Simulation summary

PBEsol on r2SCAN+rVV10 geometries gives a freestanding (1̄11)-oriented monoclinic ZrO₂ (P21/c) thin film with a thickness of 6 cation layers (2×1 surface cell, unpassivated surfaces, 2 La_Zr and 1 V_O per 89 Å² supercell, dopants in the first (outermost) cation layer) (remark: not checked against measurements) an E_sol (from h-La₂O₃, releasing m-ZrO₂) of -0.706 eV per La and a change in vacuum-level discontinuity on dopant incorporation (surface near the dopants minus remote surface) of -0.73 eV.

r2SCAN on r2SCAN+rVV10 geometries predicts that an isolated slab with 6 metal-atom layers built from bulk ferroelectric Pca21 HfO₂ in the (010) orientation (polar axis c, 2×1 cell, bare, doped with 2 La for Hf and 1 O vacancy per 53 Å² cell, dopants in the second cation layer at the face with the higher vacuum level before doping) (remark: not checked against measurements) has an E_sol (from h-La₂O₃, releasing m-HfO₂) of -0.498 eV per La and a dopant-induced change in the vacuum energy difference across the slab (surface with higher E_vac before doping minus the opposite surface) of -0.46 eV.